Computed values

Cs<sub>2</sub>SbOF<sub>5</sub> (space group No. 107), lattice parameters set to Cs<sub>2</sub>BiOF<sub>5</sub> values
functional: evGW0@r²SCAN
calculated energy band gap: 7.25 eV

ZnCoSb (space group No. 216)
functional: PBEsol+SOC
calculated energy band gap: 0.00 eV

CuLi<sub>3</sub>Cl<sub>4</sub> (space group No. 160)
functional: AM05
calculated energy band gap: 1.84 eV

Hf<sub>2</sub>CSn (space group No. 160)
functional: DFT (r2SCAN)
calculated energy band gap: 0.00 eV

Ag<sub>4</sub>PdPt (space group No. 47)
functional: hybrid DFT (HSE06)
calculated energy band gap: 0.00 eV

GaCdCuS<sub>3</sub> (space group No. 8), -1.5% biaxial strain parallel to (001)
functional: HLE16
calculated energy band gap: 1.42 eV

AlGa<sub>2</sub>Ni<sub>2</sub> (space group No. 164), +1% equibiaxial strain in (0001), other strain components zero
functional: optB86b-vdW
calculated energy band gap: 0.00 eV

WSi<sub>2</sub> (space group No. 70)
functional: TASK
calculated energy band gap: 0.00 eV
measured: WSi2 (hexagonal, P6222): band gap = 0.4 eV (film, resistivity vs temperature)

Ga2MoWO8F2 (space group P-4m2), +1.6% uniaxial strain along [100]
functional: DSH
calculated energy band gap: 6.65 eV

InGaTe3 (space group Cmc21), +4.5% uniaxial strain along [100]
functional: HSE06+D3(BJ)
calculated energy band gap: 0.74 eV

Pt<sub>3</sub>Nb (space group No. 221), lattice parameters set to NbCo<sub>3</sub> values
functional: hybrid DFT (HSE06)
calculated energy band gap: 0.00 eV

MgSbSe2Br (space group C2/m)
functional: M06-SX
calculated energy band gap: 2.51 eV